Calculated properties

Q: What does r²SCAN+rVV10 give for a free-standing HfO$_{2}$ slab (parent phase: polar orthorhombic Pca21, orientation: (100), cation layers: 6) (polar axis c, 1×2 cell, bare, doped with 2 N for O and 1 O vacancy per 51 Å² cell, dopants in the middle layers) (remark: not checked against measurements; the doped film is only metastable; the k-mesh can miss a band edge)?
A: The ionization energy (IE) on the side with the higher vacuum energy is 7.36 eV, the ionisation potential referenced to the lower of the two faces' vacuum levels is 7.19 eV, the electron affinity E$_{ea}$ of the termination with the higher vacuum energy is 3.63 eV, the electron affinity of the surface with the lower vacuum level is 3.47 eV and the calculated E$_{gap}$ (counting any surface states) is 3.72 eV.

Task: estimate the r²SCAN+rVV10 result for a free-standing (100) slab of antipolar orthorhombic (Pbca) Hf$_{0.5}$Zr$_{0.5}$O$_{2}$ with 6 cation layers (clean slab, Hf and Zr on alternating planes, indexed to a 10.0 × 5.2 × 5.1 Å bulk cell) (remark: not checked against measurements; the k-mesh can miss a band edge).
Answer: E$_{vac}$ − E$_{VBM}$ averaged over both surfaces 7.40 eV, E$_{vac}$ − E$_{CBM}$ averaged over both faces 3.26 eV and calculated E$_{gap}$ (counting any surface states) 4.14 eV